Calculated properties

[DFT-LDA] tetragonal FeGa2 in P4/mmm (remark: not the ground state; doubtful): volume = 14.1 Å³ per atom